Simulation summary

TiSiC2 [P3m1] (-1.2% biaxial strain in the (0001) plane) was studied in GLLB-SC (remark: doubtful), where its electron band mass equals 0.42 m_e.
In₂Te₅ [I4/m] was studied in PBE+D3(BJ), where its electron band mass equals 0.33 m_e.
Within PBE+D3(BJ), SbSBr [Pnma] (+2% (010) biaxial strain) (remark: doubtful: the k-points may have missed a band edge, or a crossing of bands) is found to have an electron band mass of 0.39 m_e.
SnSi₅C₆ [C2] (+2.4% (100) biaxial strain) was studied in DFT (r2SCAN) (remark: doubtful), where its electron band mass equals 0.29 m_e.
TiMg₂GeO₆ [R3] (-0.8% (0001) biaxial strain) was studied in DFT (PBE), where its electron band mass equals 1.39 m_e.
Within DFT (PBE), cubic ZrO2 [Fm-3m] is found to have an electron band mass of 0.81 m_e.
GaLu₃O₆ [R3] (at the lattice parameters of In₃GaO₆) was studied in DFT (PBE), where its electron band mass equals 0.38 m_e.
GeZr2O6 [C222] was studied in PBE+U, where its electron band mass equals 0.69 m_e.
Within DFT (PBEsol), Cs4TiSnCl12 [P4/mmm] is found to have an electron band mass of 3.26 m_e.
AlB₅As₆ [Amm2] was studied in r²SCAN+D3(BJ), where its electron band mass equals 0.17 m_e.
Within DFT (PBEsol), Ca₂Rb₃Cl₇ [I4/mmm] ((110) biaxial strain, ε∥ = +2%, ε⊥ = 0) is found to have an electron band mass of 0.44 m_e.
Within GLLB-SC, ScAlO3 [R3c] (remark: doubtful) is found to have an electron band mass of 3.27 m_e.